Calculated properties

Formula, Space group, Theory, Net moment [μB/atom]
Ca2NF, R-3m, r2SCAN+rVV10, 0.00
LiYZnAl, F-43m, DFT-r2SCAN, 0.00
CsCu12Se12, Fmmm, r2SCAN+rVV10, 0.00
YGaTe2 (yttrium gallium telluride), No. 166, DFT-r2SCAN, 0.00
Ba2C6As, No. 164, r2SCAN+rVV10, 0.00
platinous iodide (PtI2), No. 12, r2SCAN+D4, 0.00
Au2Ga2Sn, I4/mmm, DFT-r2SCAN, 0.00
K3SbTe3, R3m, r2SCAN+rVV10, 0.00
MgIr2, P63/mmc, DFT-r2SCAN, 0.00
cadmium orthoborate (Cd3(BO3)2), No. 167, r2SCAN+rVV10, 0.00
ScCoSi3, Cmmm, DFT-PBE, 0.00
Cd3O2S, No. 63, DFT-HSE06, 0.00